Computed values

* a-InGaZnO4 model prepared by cooling at 3 K/ps, Ga atom (bonded to 4 O; 3.30 Å from the defect) at interstitial H (charge -1; as H on metal; nearest metals Zn at 1.7 Å, Ga at 1.8 Å, Ga at 3.0 Å, Zn at 3.3 Å and Ga at 3.3 Å): LAK on r2SCAN geometries (remark: such values missed their lab check; a learned potential made the glass; usually not the lowest form at this charge; includes a lasting rearrangement of the glass) C_Q (e²qQ/h) of ⁷¹Ga 10.6 MHz